Calculations on Cs2Cd2AsBi (space group #99) with HSE06 hybrid DFT yield a density of states within about 0.4 eV of the Fermi energy of 0.053 states/eV per atom.
With rVV10, we obtain for UOs2Si2 (space group #69) a density of states within about 0.4 eV of the Fermi energy of 0.887 states/eV per atom and a maximum spin magnetic moment on a single atom of 1.598 μ_B.
Calculations on substitutional Zn on the Cu site in Rh2Cu (space group #164) (1 in 9) with DFT (PBEsol) yield a density of states within about 0.4 eV of the Fermi energy of 1.165 states/eV per atom.
Calculations on Ga4PBiSb2 (space group #111) with DFT (PBEsol) yield a density of states within about 0.4 eV of the Fermi energy of 0.079 states/eV per atom, a Hill shear modulus of 30.73 GPa, an aggregate Young's modulus Y (VRH) of 77.58 GPa, a Γ-point frequency of the computational cell's topmost phonon branch of 300.8 cm-1, an E_mix (ref. Ga4PBi3 and Ga4PSb3, both P-43m) of 4.529 meV per atom and a ν (Hill average) of 0.262.
Calculations on a neutral Ni vacancy (site 1 of 2) in TaNi6Ga (space group P-6m2) (24-atom cell) with HSE06 hybrid DFT yield a density of states within about 0.4 eV of the Fermi energy of 0.344 states/eV per atom.
With DFT-LDA, we obtain for a neutral Sn vacancy (4-fold site) in Pd6AuSn12 (space group R-3) (38-atom cell) a density of states within about 0.4 eV of the Fermi energy of 0.458 states/eV per atom.
Calculations on a neutral B interstitial defect in SrMg4Ga2 (space group #65) (42-atom cell) with r2SCAN+SOC yield a density of states within about 0.4 eV of the Fermi energy of 0.369 states/eV per atom.
Calculations on Nb6Al7 (space group #166) with r2SCAN meta-GGA yield a density of states within about 0.4 eV of the Fermi energy of 0.569 states/eV per atom.
With DFT (PBEsol), we obtain for substitutional S on the Se site (3-fold site) in Mo4GaSe8 (space group #119) (1 in 16) (remark: doubtful: the cells may differ in a second way, such as a distortion that only some of them made, so their differences needn't come from the stated change) a density of states within about 0.4 eV of the Fermi energy of 0.457 states/eV per atom, a spin polarization near EF of -7.33 %, a total spin magnetic moment of the cell of 1.799 μ_B and a maximum spin magnetic moment on a single atom of 0.195 μ_B.
With r2SCAN meta-GGA, we obtain for ordered Sc2CS0.5Te0.25Se0.25 (space group #44) a density of states within about 0.4 eV of the Fermi energy of 0.130 states/eV per atom and an E_mix (ref. Sc4C2SSe and Sc4C2STe, both P-6m2) of 13.06 meV per atom.
Calculations on ordered AlP0.5As0.5 (space group #12) with HSE06 hybrid DFT yield a density of states within about 0.4 eV of the Fermi energy of 0.140 states/eV per atom.
Calculations on Mn5Fe3 (space group Cmmm) with r2SCAN meta-GGA yield a density of states within about 0.4 eV of the Fermi energy of 0.725 states/eV per atom, a spin polarization near EF of -56.66 % and a maximum spin magnetic moment on a single atom of 3.789 μ_B.
With DFT-LDA, we obtain for Ca3Sn5GeP6 (space group #8) a density of states within about 0.4 eV of the Fermi energy of 0.131 states/eV per atom.
Calculations on a neutral Nb vacancy (site 1 of 2) in TiNb4WC4 (space group #2) (30-atom cell) with DFT (PBEsol) yield a density of states within about 0.4 eV of the Fermi energy of 0.423 states/eV per atom.
Calculations on In6GaTe4Se3 (space group #8) with HSE12s yield a density of states within about 0.4 eV of the Fermi energy of 0.340 states/eV per atom.
Calculations on substitutional Au on the Cu site in Ag7Cu (space group #225) (1 in 4) with optB88-vdW yield a density of states within about 0.4 eV of the Fermi energy of 0.264 states/eV per atom.